First-principles data

## ordinary Al-O bond near the interface of Al2O3 with 4H-SiC(0001), 1.3 Å into the amorphous Al2O3 from interface 1, the Si face, (0001), of 4H-SiC against Al2O3, total charge 0, reaction: Al-O + H2O → Al-OH + H-O
r2SCAN results
remark: one path at one site in one model; an end point may not be fully relaxed; r2SCAN's zero-point terms may not suit the hybrids; not checked against measurements
energy of the transition state relative to the neutral site alone and H2O in the gas: 0.82 eV

## near-interface O vacancy in SiO2/Ge(001), 0.5 Å into the amorphous SiO2 from interface 1, total charge 0, reaction: Si-Ge + H2O → Si-OH + H-Ge
HSE06 results
remark: one path at one site in one model; may include a change elsewhere in the stack; more than one step, with one saddle converged; not checked against measurements
energy of the transition state relative to the neutral site alone and H2O in the gas: 0.91 eV